{"compound": "a-SiO2 with a surface OH coverage of 4.1 per nm²", "system": "(1-ethyl-1,4-cyclohexadiene)(ethylbenzene)ruthenium adsorbed, 1.45 nm² surface unit cell", "method": "transition-state theory on ωB97M-V//r2SCAN+rVV10", "remark": "not checked against measurements; one patch of a glass that a learned potential made; the reference surface relaxed to a lower form; the slab has a lower form", "Arrhenius Ea for molecular desorption at 250 °C [eV]": 1.23, "lg(k_des/s⁻¹), molecular desorption, T = 150 °C": 4.1, "lg(k_des/s⁻¹), molecular desorption, T = 250 °C": 6.9, "lg(k_des/s⁻¹), molecular desorption, T = 350 °C": 8.8, "lg(k_des/s⁻¹), molecular desorption, T = 450 °C": 10.1}
{"compound": "amorphous HfO2 with 6.7 OH per nm²", "system": "2,2,6,6-tetramethyl-3,5-heptanedione (enol) adsorbed, 2.39 nm² cell", "method": "transition-state theory on HSE06-D3(BJ)//r2SCAN+rVV10", "remark": "not checked against measurements; one patch of a glass that a learned potential made", "Arrhenius Ea for molecular desorption at 250 °C [eV]": 1.71, "lg(k_des/s⁻¹), molecular desorption, T = 150 °C": -1.4, "lg(k_des/s⁻¹), molecular desorption, T = 250 °C": 2.5, "lg(k_des/s⁻¹), molecular desorption, T = 350 °C": 5.1, "lg(k_des/s⁻¹), molecular desorption, T = 450 °C": 7.0}
{"compound": "bare Ru(0001)", "system": "tricarbonyl(trimethylenemethane)ruthenium adsorbed on a full inhibitor layer of acetylacetone (enol) (bound by Hacac → C5H7O2* + ½ H2; 2.5 per nm²), 1.57 nm² cell", "method": "transition-state theory on optB88-vdW//r2SCAN+rVV10", "remark": "not checked against measurements; with estimated vibrations", "Arrhenius Ea for molecular desorption at 250 °C [eV]": 0.58, "lg(k_des/s⁻¹), molecular desorption, T = 150 °C": 10.7, "lg(k_des/s⁻¹), molecular desorption, T = 250 °C": 12.0, "lg(k_des/s⁻¹), molecular desorption, T = 350 °C": 12.9}
{"compound": "amorphous Si3N4 with 4.3 NH2 and 4.3 NH per nm²", "system": "2,2,6,6-tetramethyl-3,5-heptanedione (enol) adsorbed, 2.33 nm² cell", "method": "transition-state theory on optB88-vdW//r2SCAN+rVV10", "remark": "not checked against measurements; one patch of a glass that a learned potential made; the slab has a lower form", "Arrhenius Ea for molecular desorption at 250 °C [eV]": 0.90, "lg(k_des/s⁻¹), molecular desorption, T = 150 °C": 7.2, "lg(k_des/s⁻¹), molecular desorption, T = 250 °C": 9.2, "lg(k_des/s⁻¹), molecular desorption, T = 350 °C": 10.6, "lg(k_des/s⁻¹), molecular desorption, T = 450 °C": 11.6}
{"compound": "clean tungsten (110) surface", "system": "MoCl5 adsorbed on a full inhibitor layer of butanethiol (bound by BuSH → C4H9* + S* + ½ H2; 2.7 per nm²), less one molecule per cell,, 1.48 nm² surface unit cell", "method": "transition-state theory on rev-vdW-DF2//r2SCAN+rVV10", "remark": "not checked against measurements; with estimated vibrations", "Arrhenius Ea for molecular desorption at 400 °C [eV]": 5.12, "lg(k_des/s⁻¹), molecular desorption, T = 250 °C": -30.7, "lg(k_des/s⁻¹), molecular desorption, T = 400 °C": -19.7, "lg(k_des/s⁻¹), molecular desorption, T = 550 °C": -12.7}
{"compound": "a-Al2O3 with a surface OH coverage of 7.2 per nm²", "system": "Mo(CO)6 adsorbed on a full inhibitor layer of 1,3-dimethylimidazol-2-ylidene (bound by IMe → IMe*; 0.9 per nm²), 1.11 nm² surface unit cell", "method": "transition-state theory on ωB97M-V//r2SCAN+rVV10", "remark": "not checked against measurements; one patch of a glass that a learned potential made; the slab has a lower form; with estimated vibrations", "Arrhenius Ea for molecular desorption at 250 °C [eV]": 0.78, "lg(k_des/s⁻¹), molecular desorption, T = 150 °C": 7.1, "lg(k_des/s⁻¹), molecular desorption, T = 250 °C": 8.9, "lg(k_des/s⁻¹), molecular desorption, T = 350 °C": 10.1}
{"compound": "clean copper (111) surface", "system": "bis(ethylcyclopentadienyl)ruthenium adsorbed on a full inhibitor layer of ethanethiol (bound by EtSH → C2H5S* + ½ H2; 6.1 per nm²), less one molecule per cell,, 1.48 nm² surface unit cell", "method": "transition-state theory on optB88-vdW//r2SCAN+rVV10", "remark": "not checked against measurements; with estimated vibrations", "Arrhenius Ea for molecular desorption at 250 °C [eV]": 0.89, "lg(k_des/s⁻¹), molecular desorption, T = 150 °C": 7.6, "lg(k_des/s⁻¹), molecular desorption, T = 250 °C": 9.6, "lg(k_des/s⁻¹), molecular desorption, T = 350 °C": 11.0}
{"compound": "bare TiN(100) surface", "system": "dicarbonyl(cyclopentadienyl)cobalt adsorbed, 1.16 nm² surface unit cell", "method": "transition-state theory on rev-vdW-DF2//r2SCAN+rVV10", "remark": "not checked against measurements; the adsorbed molecule has a nearly broken bond", "Arrhenius Ea for molecular desorption at 250 °C [eV]": 1.85, "lg(k_des/s⁻¹), molecular desorption, T = 150 °C": -4.6, "lg(k_des/s⁻¹), molecular desorption, T = 250 °C": -0.4, "lg(k_des/s⁻¹), molecular desorption, T = 350 °C": 2.5, "lg(k_des/s⁻¹), molecular desorption, T = 450 °C": 4.5}